Computed values

PBEsol on HSE06 geometries predicts that a pair made of aluminum substituting for silicon and titanium substituting for hafnium in tetragonal HfSiO4 [I41/amd, tetragonal] (charge +1, spin 1, about C1 symmetry, nucleus: O with 1 Al at 1.76 Å, 1 Ti at 1.95 Å and 1 Hf at 2.81 Å, 2.89 Å from the atom with the most spin) has an a_iso(¹⁷O) of -19.0 MHz, a ¹⁷O anisotropic HFCC A_aniso (A∥ = A_iso + 2A_aniso) of -34.5 MHz, a nuclear quadrupole coupling constant of ¹⁷O of -7.02 MHz and a spin-up minus spin-down electron count in the atom's Voronoi cell of 0.545 electrons.